a-InGaZnO4 at a low density of 5.53 g/cm³, O atom (bonded to 1 In and 2 Ga at 1.84 to 2.18 Å), pristine structure from quench run 2 by r²SCAN with semicore states (remark: such values missed their lab check; a learned potential made the glass) -> nuclear quadrupole coupling constant C_Q of ¹⁷O 4.81 MHz
aqueous cleavage of the Ge-S bond of Ge(OH)3-SGeH3 (a cluster model of sulfur-passivated germanium) by water, associative mechanism, in pure water, 3 extra water molecules treated explicitly by r²SCAN-D4/SMD//B3LYP-D4 (remark: this method missed its lab check) -> complexation free energy at 25 °C (reactant complex minus separated reactants) 8.1 kJ mol⁻¹, free energy of TS1 with respect to the isolated reactants at 25 °C (Ge–O formation with 2 H transfers) 50.6 kJ mol⁻¹, free energy ΔG of the reaction intermediate referenced to infinitely separated reactants (adduct, 25 °C) 53.8 kJ mol⁻¹, Gibbs free energy of TS2 (Ge–S bond cleavage) relative to the separated reactants at 25 °C 75.8 kJ mol⁻¹, Gibbs energy ΔG of the post-reactive complex relative to the reactants at infinite separation (25 °C) 27.9 kJ mol⁻¹